monolayer WSSe (S side down) supported on Nb2CS2 by r2SCAN+rVV10 with HSE06 band edges (remark: this method failed a lab check: a barrier's change between two contacts, against spectra) -> Schottky barrier height for electrons 1.489 eV, Schottky barrier height for holes 0.441 eV
AlN(0001) with a Ni2Si overlayer by r2SCAN with HSE06 band edges (remark: this method failed its lab check) -> Schottky barrier height for electrons 2.66 eV, Schottky barrier height for holes 2.95 eV
Zn(0001) on LaGaO3(120) (orthorhombic perovskite structure) by r2SCAN+rVV10 with HSE06 band edges -> Schottky barrier height for electrons 2.07 eV
Pm-3m TiTc(110) on Fm-3m K2SiF6(110) by r2SCAN+rVV10 with HSE06 band edges (remark: this method failed a lab check: a barrier's change between two metals on one substrate) -> Schottky barrier height for electrons 2.86 eV, Schottky barrier height for holes 7.35 eV
Ti2Ga3 on 3C-SiC(001) by r2SCAN with HSE06 band edges (remark: this method failed its lab check) -> Schottky barrier height for electrons 0.60 eV, Schottky barrier height for holes 1.62 eV
Im-3m Nb(100)/P2_1 HfZrO4(001) [ferroelectric hafnia (100)] stack by r2SCAN+rVV10 with HSE06 band edges (remark: this method failed a lab check: a barrier's change between two metals on one substrate) -> Schottky barrier height for electrons 1.25 eV, Schottky barrier height for holes 4.47 eV
Pm-3m PrMg(100)/I-42m Ag2ZnSnS4(001) stack by r2SCAN+rVV10 with HSE06 band edges (remark: this method failed a lab check: a barrier's change between two metals on one substrate; 4f levels left out) -> Schottky barrier height for electrons 0.43 eV, Schottky barrier height for holes 0.89 eV
Fm-3m Au(111)/P6_3/mmc BN(0001) stack by r2SCAN+rVV10 with HSE06 band edges (remark: this method failed a lab check: a barrier's change between two metals on one substrate) -> Schottky barrier height for electrons 3.47 eV, Schottky barrier height for holes 2.05 eV [expt.: Au on BN: Schottky barrier for holes = 3.1 eV (300 K, chemically prepared surface, C-V)]
YGe on AlGaN2(0001) by r2SCAN with HSE06 band edges (remark: this method failed its lab check) -> Schottky barrier height for electrons 1.58 eV, Schottky barrier height for holes 2.60 eV
6H-SiC(0001) with an YZn3 overlayer by r2SCAN with HSE06 band edges (remark: this method failed its lab check) -> Schottky barrier height for electrons 0.93 eV, Schottky barrier height for holes 1.98 eV
c-BN(001) with a NiSb overlayer by r2SCAN with HSE06 band edges (remark: this method failed its lab check) -> Schottky barrier height for electrons 3.47 eV, Schottky barrier height for holes 2.31 eV
3C-SiC(001) with an Ag3Sn overlayer by r2SCAN with HSE06 band edges (remark: this method failed its lab check) -> Schottky barrier height for electrons 0.13 eV, Schottky barrier height for holes 2.09 eV
Mo(110) on Nb2O5(110) (B-type pentoxide structure) by r2SCAN+rVV10 with HSE06 band edges -> Schottky barrier height for electrons 0.40 eV
P4/mmm TiAl(101)/Fm-3m ZrO2(111) stack by r2SCAN+rVV10 with HSE06 band edges (remark: this method failed a lab check: a barrier's change between two metals on one substrate) -> Schottky barrier height for electrons 0.76 eV, Schottky barrier height for holes 4.24 eV
WSi2(110)/Si(001) junction with Pt replacing W at the interface, incorporated dose: 1.12x10^14 at/cm2 by r²SCAN (remark: another sort of site lies lower; an idealized interface; this method failed its lab check) -> ΦBn 0.62 eV, Schottky barrier height for holes 0.16 eV
P41212 Ti5Si4(100) on C2/m CuNbO3(110) by r2SCAN+rVV10 with HSE06 band edges (remark: this method failed a lab check: a barrier's change between two metals on one substrate) -> Schottky barrier height for electrons 0.43 eV, Schottky barrier height for holes 1.81 eV
Fd-3m ZrMo2(110)/Fdd2 Au2O3(010) stack by r2SCAN+rVV10 with HSE06 band edges (remark: this method failed a lab check: a barrier's change between two metals on one substrate) -> Schottky barrier height for electrons 1.63 eV, Schottky barrier height for holes 0.87 eV
Ge(001) with a HfN overlayer by r2SCAN with HSE06 band edges (remark: this method failed its lab check) -> Schottky barrier height for electrons 0.54 eV, Schottky barrier height for holes 0.11 eV
Ir(111)/LaAlO3(10−14) stack by r2SCAN+rVV10 with HSE06 band edges -> Schottky barrier height for electrons 2.10 eV
c-BN(001) with an AuCu overlayer by r2SCAN with HSE06 band edges (remark: this method failed its lab check) -> Schottky barrier height for electrons 3.53 eV, Schottky barrier height for holes 2.26 eV
GaN(000-1) with a W2B overlayer by r2SCAN with HSE06 band edges (remark: this method failed its lab check) -> Schottky barrier height for electrons 0.25 eV, Schottky barrier height for holes 2.91 eV
interface between amorphous Hf0.8Mg0.2O1.1N0.47 and Si by r2SCAN with hybrid band edges (remark: a learned potential made the glass; this method failed its lab check) -> CBO (Hf0.8Mg0.2O1.1N0.47 − Si) 1.216 eV, VBO (Si − Hf0.8Mg0.2O1.1N0.47) 2.153 eV
Fm-3m HfN(100)/Pbca HfO2(010) stack by r2SCAN+rVV10 with HSE06 band edges (remark: this method failed a lab check: a barrier's change between two metals on one substrate) -> Schottky barrier height for electrons 1.14 eV, Schottky barrier height for holes 4.87 eV
Im-3m Nb(100)/I-42m Zr3GeO8(001) stack by r2SCAN+rVV10 with HSE06 band edges (remark: this method failed a lab check: a barrier's change between two metals on one substrate) -> Schottky barrier height for electrons 1.38 eV, Schottky barrier height for holes 4.34 eV